Within r2SCAN, PbSb2O6-type strontium metaantimonate is found to have a mean Bader charge (Sr) of 1.72 e, a mean Bader charge (Sb) of 3.05 e and a mean Bader charge (O) of -1.30 e. Within r2SCAN, Ag2PdSnF8 (space group No. 2) is found to have a calculated least direct gap slope with log volume of -0.85 eV and a hydrostatic bulk modulus of 29.3 GPa. Within r2SCAN+U, Y2MnSnO6 (space group No. 146) is found to have an electron mass (in the ab plane) of 0.48 m_e and an electron mass (along c) of 0.42 m_e. Within r2SCAN+rVV10 shifted to the HSE06 gap, orthorhombic CsPbBr3 (space group Pnma) is found to have a refractive index at 589 nm (along a) of 2.04, a refractive index at 589 nm (along b) of 2.10 and a refractive index at 589 nm (along c) of 2.07. CrTi2Te6 (space group C2/m) was studied in r2SCAN+rVV10, where its sizes of spin moments (with spin-orbit coupling, Cr) equals 3.00 μB. Na2CuF4 (space group No. 14) was studied in r2SCAN+U, where its quadrupole coupling size (Cu) equals 114 MHz and its highest NQR line (Cu) equals 57.4 MHz. Y2BiO5 (space group No. 14) was studied in r2SCAN, where its states at the Fermi level per eV per atom of its element (Y 4d) equals 0.005, its states at the Fermi level per eV per atom of its element (Bi 6s) equals 0.098, its states at the Fermi level per eV per atom of its element (Bi 6p) equals 0.027 and its states at the Fermi level per eV per atom of its element (O 2p) equals 0.070. Within r2SCAN+rVV10, Rb3Ce2ThSe6 (space group C2/m) is found to have a net magnetic moment of 0.00 μB/atom. colquiriite-type LiSAF was studied in r2SCAN, where its mean Bader basin volume (Li) equals 2.9 Å³, its mean Bader basin volume (Sr) equals 17.4 Å³, its mean Bader basin volume (Al) equals 3.0 Å³ and its mean Bader basin volume (F) equals 15.1 Å³. Within r2SCAN, L-Mg2NF is found to have an elastic constant (C11) of 225 GPa, an elastic constant (C12) of 121 GPa, an elastic constant (C13) of 62.2 GPa, an elastic constant (C33) of 136 GPa, an elastic constant (C44) of 88.3 GPa and an elastic constant (C66) of 129 GPa. Pd3BiP (space group Imma) was studied in r2SCAN, where its permittivity at 633 nm (ε1) equals 2.1 and its permittivity at 633 nm (ε2) equals 20. Within r2SCAN, Mg2PuOsO8 (space group No. 65) is found to have a calculated band gap of 0.12 eV. Within r2SCAN+rVV10, TlNpSe2Cl (space group No. 11) is found to have an electrons per atom (filled shells, Se 4p) of 4.4, a band centre from the valence band top (filled shells, Se 4p) of -1.78 eV, an electrons per atom (filled shells, Cl 3p) of 5.3 and a band centre from the valence band top (filled shells, Cl 3p) of -2.92 eV. AgAu5 (space group No. 38) was studied in r2SCAN, where its mean Bader charge (Ag) equals 0.26 e and its mean Bader charge (Au) equals -0.05 e. MgRhIn (space group No. 131) was studied in r2SCAN, where its permittivity at 633 nm (ε1) equals -3.4 and its permittivity at 633 nm (ε2) equals 7.7. Rb5Ti2F12 (space group No. 1) was studied in HSE06, where its sizes of the largest moments within atomic spheres (Ti) equals 0.71 μB.